DFT results

With r2SCAN meta-GGA, we obtain for NiPd2Sn4 in No. 166 an absolute value of eQV_zz/h at the palladium nucleus of 66.0 MHz and a highest zero-field quadrupole resonance frequency of the Pd nuclei of 19.8 MHz.
Calculations on Na2Ag2UTe4 in No. 12 with r2SCAN+rVV10 yield a band center ε_5s − EF of occupied Te states of -11.30 eV, a per-atom electron population of the occupied Te(5p) states of 4.6 and a band center ε_5p − EF of occupied Te states of -2.74 eV.
Calculations on Li in No. 225 with r2SCAN meta-GGA yield a L* value of 99, a CIE a* of -1, a CIELAB b* of 2 and a C* (CIELAB color) of 2.
With r2SCAN meta-GGA, we obtain for Ti8MnGe2 in No. 71 a G-modulus of 64.3 GPa, a Young's modulus of 164 GPa, a Poisson's ratio (μ) of 0.28, a D_calc of 5.53 g/cc, a bulk modulus under hydrostatic loading of 123 GPa and an AU of 0.17.